Calculated properties

compound  functional  result
Zn0.1875Cd0.625Mg0.1875Se0.0625Te0.9375/ZnTe on Hg0.5Zn0.5Te(110)  HSE06 + SOC  barrier height for electrons going from Zn0.1875Cd0.625Mg0.1875Se0.0625Te0.9375 to ZnTe 0.110 eV; barrier height for holes going from Zn0.1875Cd0.625Mg0.1875Se0.0625Te0.9375 to ZnTe -0.176 eV; calculated band gap Eg of Zn0.1875Cd0.625Mg0.1875Se0.0625Te0.9375 1.601 eV; calculated band gap Eg of ZnTe 1.534 eV
TiSi/Si(111)  r2SCAN meta-GGA  areal energy density of the interface 1.32 J m⁻²